According to r²SCAN, an O atom (bonded to 1 In and 2 Ga; 3.76 Å from the defect) at interstitial H (charge -1; as a hydroxyl; nearest metals Zn at 2.4 Å, In at 2.5 Å, In at 2.5 Å, Ga at 2.7 Å and Ga at 2.7 Å) in a-InGaZnO (In:Ga:Zn = 2:3:1) (remark: such values missed their lab check; a learned potential made the glass; metals trap two of the electrons, and in HSE06 such forms are almost never as stable as charge +1) has a quadrupole coupling C_Q of ¹⁷O of 3.87 MHz and a field-gradient asymmetry η of 0.61.
At the r²SCAN level, an O atom (neighbours Ga at 1.84 Å (which has 4 O), Zn at 1.89 Å (4 O), Zn at 1.92 Å (4 O); H at 2.26 Å; 2.26 Å from the defect) at interstitial H (charge -1; as H on metal; nearest metals Ga at 1.5 Å, Ga at 2.6 Å, Zn at 2.9 Å, Zn at 3.0 Å and Ga at 3.1 Å) in amorphous GaZnO_x (Ga/Zn = 1/2) (remark: such values missed their lab check; a learned potential made the glass; usually not the lowest form at this charge; includes a lasting rearrangement of the glass) shows a quadrupole coupling C_Q of ¹⁷O of 5.46 MHz and a field-gradient asymmetry η of 0.47.
According to r²SCAN, an O atom (bonded to 4 In at 2.11 to 2.24 Å) in amorphous form of In2O3 (defect-free, melt-quenched sample 7) (remark: such values missed their lab check; a learned potential made the glass) has a quadrupole coupling C_Q of ¹⁷O of -1.37 MHz and a field-gradient asymmetry η of 0.81.
According to r²SCAN, an O atom (neighbours Zn at 1.92 Å (which has 4 O), Zn at 2.04 Å (4 O), Ga at 2.08 Å (4 O), In at 2.12 Å (5 O); 2.49 Å from the defect) at an O vacancy (charge 0; the missing O was bonded to 2 Ga and 2 Zn; nearest metals Ga at 1.5 Å, Ga at 1.6 Å, Zn at 2.5 Å, Zn at 2.8 Å and Zn at 3.3 Å) in a-InGaZnO (In:Ga:Zn = 1:1:4) (remark: such values missed their lab check; a learned potential made the glass; includes a lasting rearrangement of the glass) has a quadrupole coupling C_Q of ¹⁷O of 1.68 MHz and a field-gradient asymmetry η of 0.41.